DFT results

We ran r2SCAN on Sr3Zn2Sc2As2O5(105) (space group I4/mmm, #139) (remark: may be polar) and found that its surface formation energy is 0.99 J m⁻².
We ran r2SCAN on zinc monouranate(101) (space group Pbcn, #60) and found that its surface formation energy is 0.86 J m⁻².
We ran HSE06 on the bismuth copper sulfide BiCuS (space group P1, #1) and found that its theoretical VBM–CBM gap is 0.13 eV.
We ran an optimally tuned hybrid (PBE-based, with a spin-orbit correction) on Ca2CuAlO3S (space group P4/nmm, #129) and found that its offset of the lowest direct gap above the band gap, calculated with the optimally tuned hybrid is 0.00 eV.
We ran r2SCAN on ZnSiTeO6 (space group P312) and found that its compression modulus is 165 GPa.
When Zn2TeSe (space group I-42d, #122) is calculated with r²SCAN+rVV10, the ΔHf is -0.67 eV per atom.
We ran r2SCAN on cesium calcium orthophosphate (space group I-4, #82) and found that its ΔHf is -2.75 eV per atom.
We ran r2SCAN on the (001) facet of Ta-Ru compound Ta16Ru7 (space group I4/mmm, #139) and found that its H2 adsorption energy ΔE_ads in the molecular state from r2SCAN is -0.70 eV.
When the titanium rhodium boride Ti2Rh6B (space group Fm-3m, #225) is calculated with r2SCAN, the density is 10.00 g/cm3, the energy relative to competing phases is -62 meV/atom, the E_coh per atom is 6.09 eV per atom and the N(EF) is 0.56 per eV per atom.
When the (101) facet of zinc gold fluoride ZnAuF7 (space group Imma, #74) is calculated with r²SCAN+rVV10 (remark: from the mean of two faces 0.5 eV apart; a learned potential puts a cut that couldn't be used 0.09 J/m² lower), the ionisation potential from a semi-local functional is 9.91 eV and the semilocal electron affinity χ = E_vac − EC is 8.26 eV.
We ran r2SCAN on the Zr-Nb-Al compound ZrNb6Al5 (space group P6/mmm, #191) (remark: the magnetic order is undecided) and found that its net magnetic moment μ is 0.00 μ_B/atom.
When the cesium scandium zirconium selenide Cs3Sc8Zr3Se16 (space group R3m, #160) is calculated with PBEsol, the average volume per atom is 24.8 Å³ per atom.
When Li3Ag2Al3Se6Br2 (space group I-43m, #217) is calculated with r²SCAN+rVV10, the net magnetic moment μ is 0.00 μ_B/atom.
We ran r2SCAN on ZrNi5 (space group P6/mmm) and found that its largest atomic magnetic moment is 0.44 μB, its Js is 0.24 T, its spin polarization ratio at the Fermi energy (absolute value) is 49 % and its magnetic energy difference ΔE = E_other − EFM (lowest-energy other order) is 14 meV per magnetic atom.
When OsPPo (space group P2_1/c, #14) is calculated with r2SCAN, the ΔHf is -0.23 eV per atom.
When Pb5O8 (space group C2/m) is calculated with r2SCAN, the average volume per atom is 16.9 Å³ per atom.
When Y6Mg3O2N2Se6F2(-212) (space group P-1, #2) is calculated with r2SCAN (remark: on (−212), next to N and Y), the DFT-r2SCAN reaction barrier for H2 dissociation from the adsorbed molecular precursor is 0.40 eV, the H2 dissociation barrier starting from the gas-phase molecule at the r2SCAN level is 0.25 eV and the r2SCAN saddle-point energy for H2 dissociation is 0.25 eV.
When cadmium silicon diphosphide chalcopyrite is calculated with r2SCAN, the hydrogenic acceptor level depth EA − EV is 35.0 meV, the hydrogenic donor ionization energy ED is 35.0 meV, the donor Bohr radius is 16.9 angstrom and the static relative permittivity εr screening a point charge is 12.1.
When Na3Li(C2O4)2 (space group P-1, #2) is calculated with r²SCAN+rVV10, the density is 2.41 g/cm3, the energy relative to competing phases is 39 meV/atom and the E_coh per atom is 5.35 eV per atom.
When Nb3V9Au6C8 (space group P31m) is calculated with r2SCAN, the shear modulus is 87 GPa and the E is 229 GPa.
When the V_Bi (q = 0) defect in barium bismuth gallium oxide Ba2BiGaO6 (space group Fm-3m, #225) is calculated with r2SCAN, the vacancy-induced change in total magnetic moment is 0.00 μB.
When silver(I) disulfate(001) (space group C2/c, #15) is calculated with r²SCAN+rVV10, the surface formation energy is 0.47 J m⁻².
We ran r2SCAN on the (10-11) surface of Co3NiAlSi3 (space group R3) and found that its CH4 adsorption energy ΔE_ads in the molecular state from r2SCAN is -0.13 eV.
We ran learned potential, on a structure that it relaxed and DFT didn't on L12 Ag3Au(221) (space group Pm-3m, #221) (slab: large) and found that its E_ads(O) from an ML potential on its own relaxed geometry without DFT relaxation is 2.26 eV, its MLIP adsorption energy of OH at the MLIP-relaxed geometry, without DFT relaxation is 0.40 eV and its O adsorption energy minus OH adsorption energy from a machine-learned potential (geometry optimised with that potential, not DFT) is 1.86 eV.